DFT-PBEsol gives C diffusion along the Σ5 (310)[001] symmetric tilt grain boundary in fcc Ag (remark: the same calculation in r2SCAN missed its lab check) a C interstitial migration barrier along [001] of 0.50 eV and a C interstitial migration barrier along [13̄0] of 0.82 eV.
DFT-PBEsol gives C diffusion along the coincidence interface of Rh(111) with O-terminated α-quartz SiO2(0001) (commensurate 13:4 interface supercell, rotated 13.9°, SiO₂ strained -1.5%/-1.5%) (remark: the same calculation in r2SCAN missed its lab check; an idealized interface) a C interstitial migration barrier along [1̄01] of 1.24 eV and a C interstitial migration barrier along [12̄1] of 1.24 eV.
DFT-PBEsol predicts that C diffusion along the Σ7(321)[1̄11] STGB in fcc Rh (remark: the same calculation in r2SCAN missed its lab check) has a C interstitial migration barrier along [1̄11] of 0.56 eV and a C interstitial migration barrier along [14̄5] of 0.94 eV.
DFT-PBEsol gives C diffusion along the symmetrical [11̄0] tilt boundary (Σ = 3, (112) boundary plane) in body-centred cubic Mo (remark: the same calculation in r2SCAN missed its lab check) a C interstitial migration barrier along [11̄0] of 2.03 eV and a C interstitial migration barrier along [111̄] of 2.26 eV.